Calculated properties

Boltzmann equation in the hybrid HSE06, with Hg's mass set to 112.4 predicts that HgGa4As4Se in R3m (temperature: 300, mass of: Hg, mass: 112.4) has a share of the lattice thermal conductivity that is tunnelling between modes at 300 K by the Boltzmann equation in HSE06, with one element's mass changed of 2.27 %, a share of the heat-carrying phonons' scattering that is by four-phonon collisions at 300 K by the Boltzmann equation in HSE06, with one element's mass changed of 18.5 %, a free path beyond which half of the heat is carried at 300 K by the Boltzmann equation in HSE06, with one element's mass changed of 33.0 nm, a lattice thermal conductivity along a at 300 K by the Boltzmann equation in HSE06, with one element's mass changed of 7.95 W/(m K), a lattice thermal conductivity along b at 300 K by the Boltzmann equation in HSE06, with one element's mass changed of 7.95 W/(m K) and a lattice thermal conductivity along c at 300 K by the Boltzmann equation in HSE06, with one element's mass changed of 2.80 W/(m K).